| formula | symmetry | functional | result |
|---|---|---|---|
| Bi₃SbSe₆ | R3̄m, rhombohedral | MACE-MPA-0+D3(BJ) (machine-learned potential) | bulk modulus K 37 GPa |
| GaMg₃P | Pm3̄m, cubic | RPBE | formation enthalpy -0.05 eV atom⁻¹ |